DFT results

Crystal, Space group, Case, Theory, Remark, Result, experiment
Mg4SnSiO8, C2/m, "neutral Si interstitial, 28-atom cell, from the pure elements", SCAN+rVV10, doubtful: it includes the strain energy of another functional's geometry, formation energy 4.31 eV, -
BiAlO3, -, "(001) slab, slab thickness of about 10 Å, indexed in the ordered cell, Bi atoms nearest the surface replaced with Ga", HISS+SOC, -, theoretical band gap 3.54 eV, -
Zr3IrRhAuZn3, P3, "neutral Rh-on-Zr antisite, 27-atom supercell, referenced to the pure elements", AM05, doubtful: it includes the strain energy of another functional's geometry, formation energy 1.85 eV, -
Cd2MgO3, Cmc2_1, -, HSE06 hybrid DFT, -, theoretical band gap 2.28 eV, -
Y4PdCu2Zn, -, "(11-20) slab, approx. thickness: 7 Å, orientation: {110} (parent cubic basis)", HSE06 hybrid DFT, -, density of states within about 0.2 eV of the Fermi level 0.683 states/eV per atom, -
HfTi4MoN6, C2/m, "(100) surface, 9.1 Å film", r2SCAN meta-GGA, -, surface energy 2.62 J/m², -
Zr6CoSn2, P-62m, -, TM, -, density of states within about 0.4 eV of the Fermi level 1.039 states/eV per atom, -
EuPt4In, F-43m, "Ba at the Eu position, 1-in-4 replacement", SevenNet-l3i5 (machine-learned potential), -, substitution energy 1.13 eV, -
Hf2Zr4GaSb2, Amm2, -, r2SCAN meta-GGA, -, bulk modulus 121 GPa, -
YZr4Ru5, P4/mmm, "Sc at the Y position, 1-in-4 replacement", r2SCAN meta-GGA, -, substitution energy -0.51 eV, -
chromium (Cr), Im-3m, "(311)-oriented surface, film thickness 6.4 Å", HSE12s, -, density of states within about 0.2 eV of the Fermi level 0.624 states/eV per atom, -
MgZn6Ga2, Immm, "neutral Ga interstitial, 27-atom cell", vdW-DF-C09, -, density of states within about 0.4 eV of the Fermi level 0.287 states/eV per atom, -
YSc4Ir5, P4/mmm, "Mg substituting for Sc (8-fold site), 1 in 16", GGA-PBEsol, -, substitution energy 1.22 eV, -
TiNbMo4Ru2 (10-10), R-3m, film thickness 6.4 Å, r2SCAN meta-GGA, -, mean distance to the nearest neighbour 2.525 Å; distance between the film's outermost nuclei 5.547 Å; shortest distance between two atoms 2.351 Å, -
Y2Si2O7, P21/m, "W substituting for Y, 1 in 8", GGA-PBEsol, -, substitution energy 8.39 eV, -
Ta3W2Mo, Cmmm, -, r2SCAN meta-GGA, -, lattice constant a 4.569 Å; lattice constant b 13.65 Å; lattice constant c 6.438 Å; density 16.65 g/cm³; mean distance to the nearest neighbour 2.784 Å; shortest distance between two atoms 2.778 Å, -
K5AuBi2, R-3m, "Cs substituting for K (next to 6 Bi and 8 K), 1 in 20", HSE06 hybrid DFT, -, theoretical widest gap near the Fermi level 0.791 eV; theoretical gap between filled and empty levels 0.791 eV, -
AlHfNbO6 (100), P4_2nm, film thickness 4.7 Å, MACE-MPA-0 (machine-learned potential), -, surface energy 0.97 J/m², -
MoMn2Al, -, "(110) film, about 8 Å thick, with Ga for the outermost Al", DFT-LDA, -, work function 4.75 eV, -
Sr2SnS3 (001), C2/c, film thickness 11.9 Å, GGA-PBEsol, -, ionization energy 3.65 eV, -
Y5Si3, P63/mcm, "Na substituting for Si, 1 in 12", GGA-PBEsol, -, density of states within about 0.4 eV of the Fermi level 0.768 states/eV per atom, -
wurtzite gallium arsenide, -, "Hf at the Ga position, 4.17% Hf doping", r2SCAN meta-GGA, -, theoretical widest gap near the Fermi level 1.069 eV; theoretical gap between filled and empty levels 0.000 eV, undoped GaAs (phase not stated): band gap = 1.4 eV (cesiated surface)
Mg2Cd3Se2Te3 (010), Imm2, film thickness 8.9 Å, r²SCAN+rVV10, doubtful: it includes the strain energy of another functional's geometry, surface energy 0.43 J/m², -
Sr2Rh4CuSb3, P-4m2, "neutral H interstitial, 30-atom cell, from the pure elements", r²SCAN+SOC, doubtful: it includes the strain energy of another functional's geometry, formation energy -0.19 eV, -
lithium niobate-type magnesium titanate, -, "Ir at the Ti position, 25% Ir doping", GGA-PBEsol, -, net spin moment of the cell 1 μB; largest spin moment on one atom 0.464 μB, -
Hf2ZnN (11-20), R-3m, film thickness 4.8 Å, r2SCAN meta-GGA, -, density of states within about 0.2 eV of the Fermi level 0.463 states/eV per atom, -
CsHS2O7, P-1, "N at the O position (site 7 of 7), 1-in-28 replacement", GGA-PBEsol, -, net spin moment of the cell 1 μB; largest spin moment on one atom 0.448 μB, -
TiAu8, I4/mmm, -, GGA-PBEsol, -, density of states within about 0.4 eV of the Fermi level 0.693 states/eV per atom, -
TiIrPdCu, F-43m, "(110) surface, 6.4 Å film", HSE06 hybrid DFT, -, theoretical band gap 0.00 eV, -
Rh3Ga (100), Pmmn, film thickness 8.7 Å, r²SCAN+SOC, -, density of states within about 0.2 eV of the Fermi level 1.045 states/eV per atom, -
Hf2VC3, P-3m1, "N at the C position (next to 3 Hf and 3 V), 1-in-12 replacement", SevenNet-0 (machine-learned potential), -, substitution energy -1.85 eV, -
MgPt2In, P4/mmm, "Zn at the In position, 1-in-8 replacement", r2SCAN meta-GGA, -, density of states within about 0.4 eV of the Fermi level 0.254 states/eV per atom, -